Simulation summary

UCoGa5 [P4/mmm] by GGA-PBEsol → density of states within about 0.4 eV of the Fermi energy 0.931 states/eV per atom
Hf3Ti3GeSi2 [P-62m], (10-10) surface, 6.0 Å film by PET-MAD-S 1.6 (machine-learned potential) → surface energy σ 2.43 J/m^2
cubic Mn2CoIn [F-43m], Zn substituting for Co, 1 in 8 by r2SCAN meta-GGA (remark: doubtful) → substitution energy E_sub 0.10 eV
Hf2Pt3S7Se3, sheet by r2SCAN meta-GGA (remark: doubtful) → ionization energy 5.72 eV